Simulation summary

According to PBEsol, the (100) surface of Zr4N5 (I4/m) (3.6 Å film) (remark: doubtful) has a work function of 2.36 eV.

At the r2SCAN+D3(BJ) level, the (100) surface of K2CdSnS4 (C2) (10.6 Å film) shows an ionization potential of 6.04 eV.

At the PBEsol level, a neutral Y-site vacancy (VY) in tetragonal PdRhY2 (P4/mmm) (cell size N_atoms = 32) shows a density of states within about 0.4 eV of the Fermi level of 0.534 states/eV per atom.

At the DSH level, an Al substitutional on Ge (AlGe) (site 2 of 2) in tetragonal Ge3In2Mg3N8 (P-4) (1 in every 6 substituted) (remark: doubtful: the run may have ended in a false, metastable or unconverged electronic or spin state) shows a calculated widest gap near the Fermi level of 1.959 eV, a calculated gap between filled and empty levels of 0.000 eV and a largest spin moment on one atom of 0.207 μB.

At the HSE06 level, tetragonal CuRhSi2Zr (I-4m2) shows a density of states within about 0.4 eV of the Fermi level of 0.346 states/eV per atom.

According to MS-PBEl, triclinic AsCsCu (P-1) has a density of states within about 0.4 eV of the Fermi level of 0.590 states/eV per atom.

At the r²SCAN level, VPtS2Se2 (C2/m) (remark: doubtful: it includes the strain energy of another functional's geometry) shows an energy of formation of -0.69 eV per atom.

At the r²SCAN level, a Ce substitutional on Y (CeY) in ThSi2-type yttrium disilicide (I41/amd) (1 in every 10 substituted) shows a density of states within about 0.4 eV of the Fermi level of 0.564 states/eV per atom.